First-principles data

Pd$_7$SbTe$_2$ (space group I4/mmm, #139); r2SCAN; wavelength of the dip in R(λ): 470 nm; reflectivity at the dip wavelength: 35 %
L12 ScPd$_3$ (space group Pm$\bar{3}$m, #221); r2SCAN; ε$_1$ at 633 nm: 26; imaginary permittivity ε″ at 633 nm: 22
Nb$_6$RuAl (space group Pm$\bar{3}$, #200); r2SCAN; mean Bader effective charge Q$_B$ of Nb: 0.33 e; mean Bader effective charge Q$_B$ of Ru: -1.73 e; mean Bader effective charge Q$_B$ of Al: -0.25 e
SrCu2Ga (space group P63/mmc); r2SCAN; volume-specific absorption cross-section σ$_{abs}$/V of a small sphere in H₂O (400–700 nm): 41 μm²/μm³; volume-specific absorption cross-section σ$_{abs}$/V of a small sphere in H₂O (700–1350 nm): 3.8 μm²/μm³
C$_{18}$H$_{13}$N$_3$O (space group P$\bar{1}$, #2); r²SCAN+rVV10; V$_{zz}$ at the O nucleus: -14.2 ×10²¹ V/m²; η of the EFG at O: 0.35; abs(C$_Q$) for O: 8.78 MHz; highest O NQR frequency: 2.57 MHz
V$_3$O$_5$F (space group P$\bar{1}$, #2); r²SCAN+U; hole effective mass m$_h$* at 3° to the [110] axis: 0.92 m_0; hole effective mass m$_h$* at 3° to the [1$\bar{1}$0] axis: 3.9 m_0; m$_h$* (⊥ ab plane): 13 m_0
Hf$_6$CrSi$_2$ (space group P$\bar{6}$2m, #189); r²SCAN + spin-orbit coupling; Cr orbital magnetic moment (spin quantization axis along [210]): -0.098 Bohr magnetons; Cr orbital moment for magnetization along the c axis: -0.087 Bohr magnetons
KTl2GaCl6 (space group P-3m1); r²SCAN+rVV10; E$_{form}$: -1.49 eV atom⁻¹
HfZr$_2$Ni (space group Cmcm, #63); r2SCAN; 5d orbital population per Hf atom (occupied states): 3.0; Hf 5d-band center vs. E$_F$ (occupied states): -1.71 eV; 4d orbital population per Zr atom (occupied states): 3.2; Zr 4d-band center vs. E$_F$ (occupied states): -1.63 eV; 3d orbital population per Ni atom (occupied states): 8.8; Ni 3d-band center vs. E$_F$ (occupied states): -2.57 eV
ordered Y$_3$SiTe$_{0.5}$S$_{1.5}$ (space group C2/m, #12); r2SCAN; ρ × λ (worst axis): 40.2 ×10⁻¹⁶ Ω m²
KIn$_3$Cl$_6$ (space group P2$_1$/c, #14); r²SCAN+rVV10; m$_e$*: 4.10 m_0
C$_4$H$_6$N$_4$O$_4$ (space group P$\bar{1}$, #2); r²SCAN+rVV10; computed band gap: 3.33 eV